Simulation summary

trigonal Mg$_{3}$ZnO$_{4}$ (No. 156), +3% biaxial strain in the (11-20) plane, other dimensions held by DFT-PBE -> computed minimum direct band gap 1.882 eV
ZnTe (zinc telluride) by GW (G0W0 from PBE) -> computed minimum direct band gap 1.948 eV; vs experiment: band gap = 2.26 eV (bulk)
rhombohedral LiTaO$_{3}$ (lithium tantalate) (No. 167) by HSE06@PBE -> computed minimum direct band gap 5.141 eV; vs experiment: LiTaO3 (R3c): smallest direct gap = 4.9 eV (298 K)
cubic spinel cadmium indate, +2.4% biaxial strain in the (001) plane, other dimensions held by DFT-PBE -> computed minimum direct band gap 0.733 eV
rhombohedral Li$_{2}$NbBiO$_{6}$ (No. 148) by HSE06@PBE -> computed minimum direct band gap 2.823 eV
cubic perovskite cesium lead trifluoride, +1% uniaxial strain along [001], other dimensions held by DFT-PBE -> computed minimum direct band gap 2.721 eV
PbZnTe$_{2}$, ultrathin sheet, +1% biaxial strain in its plane by DFT-PBE -> computed minimum direct band gap 1.200 eV
tetragonal SrMgS$_{2}$ (No. 123), on the lattice of SrMgSe2 by PBE0@PBE -> computed minimum direct band gap 2.739 eV